monoclinic gallium(III) oxide, biaxially strained by +1% in the (001) plane by r2SCAN+D3(BJ)-ATM => average high-frequency dielectric constant 3.794, long-wavelength index of refraction (isotropic average) 1.948; vs measured: unstrained Ga2O3 (β, C2/m): electronic permittivity = 3.6, refractive index = 1.95 (at 800 nm, approximate, anisotropy very small)
As2 Cu2 K1 (space group I4/mmm) by HSE06 hybrid DFT => theoretical E_gap 0.00 eV
B4 Ta2 V1 (space group Immm) by PBEsol+DMFT => largest screened d-shell local moment in the paramagnetic phase 0.176 μ_B, largest instantaneous d-shell magnetic moment 1.784 μ_B, quasiparticle mass enhancement factor m*/m_b 1.135
TiSiC2 (space group R3m), -1% uniaxial strain along [0001] by PET-OMat-S (machine-learned potential) => average volume per atom 11.9 Å³/atom
Pt2Au (space group Immm) by HSE12s => N(E) within ~0.2 eV of E_F 0.899 states/eV per atom, Fermi velocity averaged over the Fermi surface 4.710 10⁵ m/s
Au1 Pt5 (space group P4/mmm) by LDA+SOC (remark: doubtful: it includes the strain energy of another functional's geometry) => heat of formation 0.03 eV/atom
Cs2AgAuTe2 (space group P-6m2) by DFT-LDA (remark: doubtful: it includes the strain energy of another functional's geometry) => heat of formation -0.64 eV/atom
Ni1 Ta1 (space group P4/nmm) by r2SCAN meta-GGA (remark: without LO-TO splitting) => maximum zone-center phonon frequency (no LO-TO splitting) 226 1/cm
Pd1 Ta3 (space group Cmmm) by HSE06 hybrid DFT => polycrystalline transverse sound velocity 1.695 km s⁻¹, elastic-constant Debye temperature T_D 221.7 K
F2 Rb1 (space group I4/mmm), at the lattice parameters of CsF2 by PET-OMat-S (machine-learned potential) (remark: doubtful: it relaxed to a cell whose proportions differ from the given one's by over 8%) => lowest ω_opt(Γ) (< 0 if imaginary) -42.51 1/cm
ordered FrRb0.5K1.5H3 (space group Cm) by HSE06 hybrid DFT => theoretical E_gap 3.31 eV
C1 Cr1 N2 Nb2 (space group Immm), biaxially strained by +1.5% in the (010) plane by r2SCAN meta-GGA => N(E) within ~0.4 eV of E_F 0.410 states/eV per atom, maximum zone-centre vibrational frequency of the computational cell 695.6 1/cm, largest local magnetic moment (spin contribution) 2.504 μ_B, average of the two in-plane principal stresses (tension taken as positive) 7.725 GPa
Hg1 I4 In1 Sn1 Tl1 (space group Cm) by MACE-MPA-0 (machine-learned potential) => heat of formation -0.60 eV/atom
Ag1 Li1 O4 Sr2 (space group P4/mmm) by HSE06 hybrid DFT => heat of formation -1.78 eV/atom
Hf2 Pd1 Pt5 (space group I4/mmm) by r2SCAN meta-GGA => average volume per atom 16.0 Å³/atom
Co3 Ir1 Nb4 (space group I4/mmm), uniaxially strained by -1.5% along [110] by PET-MAD-S 1.6 (machine-learned potential) => energy relative to the unstrained structure 0.316 meV/atom, stress along the uniaxial loading direction (positive for tension) -0.574 GPa
Al2 Mg2 Se5 (space group P-3m1) by rVV10 (remark: without LO-TO splitting) => maximum zone-center phonon frequency (no LO-TO splitting) 446 1/cm
Ni2 Ta3 (space group I4/mmm) by HISS => N(E) within ~0.2 eV of E_F 0.413 states/eV per atom
Ca2 Cd3 Se4 Te1 (space group Cm) by r2SCAN meta-GGA => electron effective mass m* 0.33 m_0
Al1 Ge4 La4 Pt3 (space group C2) by BEEF-vdW => N(E) within ~0.4 eV of E_F 0.671 states/eV per atom, ΔH_mix relative to LaAlGe (I41md) and LaPtGe (I41md) 10.25 meV/atom
MoInO4 (space group I41md) by GGA-PBEsol => heat of formation -1.76 eV/atom
Ga4AlP3As2 (space group R3m), +1.5% biaxial strain in the (10-10) plane by DFT-LDA => theoretical E_gap 0.95 eV
Ta2Pd (space group P4/nmm), at 2 GPa by GGA-PBEsol (remark: without LO-TO splitting) => maximum zone-center phonon frequency (no LO-TO splitting) 194 1/cm
Cr1 Sn2 (space group P6222) by HSE06 hybrid DFT (remark: not the ground state) => heat of formation 0.18 eV/atom
Au1 Bi3 O6 (space group P2/m) by HSE06 hybrid DFT => theoretical minimum vertical band gap 2.457 eV
Pd6TeSe3 (space group R3) by r2SCAN meta-GGA => average volume per atom 19.5 Å³/atom
ordered BeSe0.4Te0.6 (space group I-4m2), P = 3 GPa by r2SCAN meta-GGA => lowest ω_opt(Γ) (< 0 if imaginary) 72.50 1/cm, directionally averaged lattice thermal conductivity κ_L at 300 K 44.90 W/m-K, basal-plane (⊥ c) lattice thermal conductivity at T = 300 K 53.60 W/m-K, average κ_L at 300 K (isotopically pure) 67.23 W/m-K
Mg1 N2 Ti1 (space group R-3m) by r2SCANh => theoretical E_gap 1.26 eV
Cd1 In2 La1 Zn1 (space group I4mm) by WC => N(E) within ~0.2 eV of E_F 0.262 states/eV per atom
Al6PAs3Sb2 (space group P3m1) by HISS => theoretical minimum vertical band gap 1.503 eV
SnPbGe3Si3 (space group Pm), +1.6% biaxial strain in the (001) plane by DFT-LDA (remark: without LO-TO splitting) => maximum zone-center phonon frequency (no LO-TO splitting) 358 1/cm
ZnAsP (space group I212121) by HSE06 hybrid DFT => theoretical minimum vertical band gap 2.203 eV, harmonic mean of the directional hole effective masses 0.238 m_0, isotropic shear modulus μ (Hill approximation) 36.46 GPa, modulus of elasticity (Hill average) 89.78 GPa, Poisson's ratio (Hill) 0.231, longitudinal wave speed c_L in a polycrystal 4.708 km s⁻¹